LiMg3Rh4Zn4 (space group #8) by PET-MAD-S 1.6 (machine-learned potential) -> bulk modulus 110 GPa
K2HgSiTe4 (space group #121), point defect Al_Hg, 1 in 4 by GGA-PBEsol -> substitution energy -0.37 eV